| Compound | Symmetry | Case | experiment | Method | Remark | Result |
|---|---|---|---|---|---|---|
| Y₃C₂ | No. 164 | - | - | r²SCAN | - | magnetic moment per atom 0.00 μ_B/atom |
| AcNi₂Sn₂ | No. 11 | - | - | GGA-PBEsol | - | density ρ 9.34 g/cm³; Fermi-level density of states 0.69 per eV per atom |
| TiVO4 | Cm | - | - | r²SCAN | - | magnetic moment per atom 0.17 μ_B/atom |
| Ni₂PtO₆ | No. 162 | - | - | r2SCAN+rVV10 | - | volume per atom 10.3 Å³/atom |
| Hf₂Ga₇ | No. 123 | - | - | GGA-PBE | - | volume per atom 17.7 Å³/atom |
| LiMn3N | Pm-3m | - | - | r²SCAN | - | magnetic moment per atom 0.00 μ_B/atom |
| Ni₂Ga₃ | No. 164 | - | - | r²SCAN | - | ΔH_f -0.43 eV per atom |
| MgGeO2(OH)2 | Pm | - | - | r2SCAN+rVV10 | - | K_0 146 GPa |
| Ta5ReRu2Os2 | R-3m | no spin | - | GGA-PBE | - | rigidity modulus 71 GPa; Young modulus 195 GPa |
| Hf₃ZrO₈ | No. 1 | - | - | r²SCAN | - | K_0 218 GPa |
| FeOCl (ferric oxychloride) | No. 59 | - | - | HSE | - | calculated minimum direct band gap 3.27 eV |
| Gd₂AsF₃ | No. 164 | - | - | r²SCAN | - | volume per atom 15.7 Å³/atom |
| Li₂MgSnS₄ | No. 7 | - | - | HSE06 with spin-orbit coupling | - | calculated bandgap energy 3.64 eV |
| BaSO4 | I41/amd | - | - | GGA-PBE | - | magnetic moment per atom 0.00 μ_B/atom |
| Ca₃BiI₃ | No. 221 | - | - | r2SCAN+rVV10 | - | density ρ 4.57 g/cm³; decomposition energy ΔE_d (compound minus competing phases) 10 meV atom⁻¹; cohesion energy 3.52 eV per atom |
| K3CuZn2As3 | P-62m | - | - | r2SCAN+rVV10 | - | K_0 39 GPa |
| AlCrS₃ | No. 5 | - | - | GGA-PBE | - | maximum local moment m_max 2.55 μB; magnetic polarization J 0.00 T; FM stabilisation energy against the most favourable competing order -30 meV per magnetic atom |
| Ba₃NiO₄ | No. 161 | - | - | r2SCAN+U | the magnetic order is undecided | magnetic moment per atom 0.25 μ_B/atom |
| Ca₂NiO₂Br₂ | No. 139 | - | - | r2SCAN+rVV10 | - | volume per atom 17.9 Å³/atom |
| L21 Fe₂TiSi | - | compare: mixture | - | PBEsol against the same mixture | - | E(compound) − E(competing-phase mixture) in PBEsol -175 meV atom⁻¹ |
| Zn₂Ni₃Co₂Se₇ | No. 5 | - | - | r²SCAN | - | calculated minimum direct band gap 0.56 eV |
| GeAsSe | No. 52 | - | - | HSE | - | calculated bandgap energy 2.27 eV |
| Ba₂AuBi | No. 225 | - | - | HSE | - | magnetic moment per atom 0.00 μ_B/atom |
| double perovskite Ba₂PrTaO₆ | No. 12 | - | - | HSE | - | density ρ 7.20 g/cm³; decomposition energy ΔE_d (compound minus competing phases) -18 meV atom⁻¹ |
| Eu₂PF₂ | No. 164 | - | - | GGA-PBE | - | maximum local moment m_max 6.43 μB; magnetic polarization J 1.51 T; absolute DOS spin polarization at E_F 100 %; FM stabilisation energy against the most favourable competing order 1 meV per magnetic atom |
| Li3PSe4 | I-42m | - | - | HSEsol | - | volume per atom 22.3 Å³/atom |
| RbLiMnO2 | I-4m2 | - | - | HSE | - | calculated minimum direct band gap 2.77 eV |
| CdB₂O₄ (cadmium metaborate) | No. 14 | - | - | HSE | - | volume per atom 10.8 Å³/atom |
| Mg₂Fe₂O₅ | No. 63 | - | - | r2SCAN+rVV10 | - | maximum local moment m_max 3.80 μB; magnetic polarization J 0.00 T; FM stabilisation energy against the most favourable competing order -78 meV per magnetic atom |
| Li3Ni2O2F3 | I4/mmm | - | - | B3LYP | - | ΔH_f -2.47 eV per atom |
| Ca3N2 | R-3c | - | Ca3N2 (γ, orthorhombic): density 2.73 g/cm³ (theoretical (X-ray) density) | r2SCAN+rVV10 | - | density ρ 2.74 g/cm³; decomposition energy ΔE_d (compound minus competing phases) 14 meV atom⁻¹; cohesion energy 4.23 eV per atom |
| MnFeGaSe₄ | No. 82 | - | - | r2SCAN+rVV10 | - | magnetic moment per atom 0.00 μ_B/atom |